First-principles data

| formula | system | theory | remark | result |
|---|---|---|---|---|
| amorphous Ga-Zn-O with Ga:Zn = 5:1 | O atom (neighbours Ga at 1.85 Å (which has 3 O), Ga at 1.85 Å (4 O), Zn at 1.94 Å (3 O); 2.44 Å from the defect) at an O vacancy (charge +1; the missing O was bonded to 3 Ga and 1 Zn; nearest metals Ga at 1.6 Å, Zn at 2.2 Å, Ga at 2.5 Å, Ga at 2.5 Å and Ga at 3.2 Å) | r2SCAN meta-GGA | a learned potential made the glass; this form is never the stable one in HSE06 | s-projected atomic spin population (PAW sphere) 0.009 electrons; p spin population ρp inside the atom's PAW sphere 0.055 electrons |
| Si(100)-(2×1), with one H on each dimer atom, after replacing 1.7 H per nm² by F | 1.18 nm² cell | r2SCAN+rVV10 | - | no. of broken back bonds (whole cell) 0.0 |